At the DFT (PBE) level, WGeSi (110) in I4mm (film thickness 9.3 Å) shows a work function Φ of 4.37 eV. At the revPBE level, W6Mo (110) in C2/m (film thickness 13.0 Å) shows a work function Φ of 4.11 eV. In experiments on TiN (Fm-3m), the work function is 3.9 eV (device electrode). At the DFT (PBEsol) level, rock-salt TiN (001) (film thickness 8.4 Å) shows a work function Φ of 2.86 eV. According to DFT (PBEsol), a (10-10) film of Nb2C (approx. thickness 11 Å, W instead of the outermost Nb) has a work function Φ of 4.13 eV. According to DFT (PBEsol), CsTaTe3 (10-10) in P63/mmc (film thickness 20.7 Å) has a work function Φ of 3.76 eV. At the DFT-LDA level, a sheet of PbBi2Te4 in R3m (2 ML) (remark: doubtful) shows a work function Φ of 5.75 eV. At the WC level, NbNiSi (110) in F-43m (film thickness 4.0 Å) shows a work function Φ of 4.20 eV. According to PBE+D4, SrZnAlSi2 (11-20) in P3m1 (film thickness 4.2 Å) has a work function Φ of 4.14 eV. At the WC level, Cl_Te (6-fold site) in a sheet of GeIn2Te4 (doped with 25% chlorine) (remark: doubtful) shows a work function Φ of 4.47 eV. Experiment gives Al (Fm-3m) a work function of 4.08 eV (approximate, electrode metal). According to DFT (PBE), hexagonal close-packed Al (10-10) (film thickness 12.3 Å) has a work function Φ of 4.02 eV. At the DFT-LDA level, ordered PbTe0.5S0.5 (11-20) in R-3m (film thickness 6.7 Å) shows a work function Φ of 4.67 eV. At the rSCAN level, a sheet of NbMoS4 (biaxially strained in-plane by -1%) shows a work function Φ of 6.21 eV. According to vdW-DF-C09, Si5C3 (010) in Cm (film thickness 8.0 Å) (remark: doubtful: the cells may differ in a second way, such as a distortion that only some of them made, so their differences needn't come from the stated change) has a work function Φ of 4.54 eV. Experimentally, NiO (NaCl type, Fm-3m) has a work function of 5.55 eV. At the DFT (PBEsol) level, rock-salt NiO (110) (film thickness 5.8 Å) (remark: not the ground state) shows a work function Φ of 4.79 eV. According to DFT (PBE), a (10-10) film of ZrN (approx. thickness 8 Å, Hf instead of the outermost Zr) has a work function Φ of 3.72 eV. Measurements on the (001) surface of Cu (Fm-3m) find a work function of 4.59 eV (fcc, single crystal, (001) face). According to PBE+D3(BJ), face-centered cubic Cu (001) (film thickness 14.5 Å) has a work function Φ of 4.63 eV. At the r2SCAN meta-GGA level, ThCr2Si2-type YIr2Si2 (100) (film thickness 6.0 Å) shows a work function Φ of 4.45 eV. According to AM05, the (110) surface of NiAgCu2Al2 in P4mm (6.4 Å film) has a work function Φ of 4.46 eV. At the DFT (PBEsol) level, Sn4Ge3 (110) in C2/m (film thickness 8.0 Å) shows a work function Φ of 4.22 eV. According to r2SCAN meta-GGA, NaCl-type YbS (001) (film thickness 17.0 Å) has a work function Φ of 2.48 eV. At the PBE+D3 level, the (100) surface of Ge3Si2C in Imm2 (5.4 Å film) shows a work function Φ of 4.93 eV. At the DFT-LDA level, the (11-20) surface of NiAs-type PtBi in P63/mmc (6.5 Å film) shows a work function Φ of 4.79 eV. According to DFT (PBE), hexagonal NiTe (11-20) (film thickness 7.9 Å) has a work function Φ of 4.56 eV. According to DFT (PBE), VPtNi (010) in Imm2 (film thickness 5.5 Å) has a work function Φ of 4.50 eV. At the DFT (PBE) level, the (10-10) surface of Mg3Li2Au in P-3m1 (12.0 Å film) shows a work function Φ of 2.69 eV. According to DFT (PBEsol), the (11-20) surface of MgBC in P-6m2 (7.1 Å film) has a work function Φ of 3.40 eV. At the DFT (PBE) level, TiNbRu4Al2 (10-10) in R-3m (film thickness 5.0 Å) shows a work function Φ of 4.23 eV. According to DFT (PBEsol), RhPt (110) in P4/mmm (film thickness 7.7 Å) has a work function Φ of 5.50 eV. At the DFT (PBEsol) level, FeCo2NiB2 (110) in Fmm2 (film thickness 7.2 Å) shows a work function Φ of 4.71 eV. According to DFT-LDA, MgCd2O3 (10-10) in P-3m1 (film thickness 8.4 Å) has a work function Φ of 5.54 eV. According to DFT (PBEsol), GeSb2Te4 (10-11) in R-3m (film thickness 3.7 Å) has a work function Φ of 4.89 eV. According to AM05, TiVSi4 (010) in Amm2 (film thickness 7.0 Å) has a work function Φ of 4.28 eV.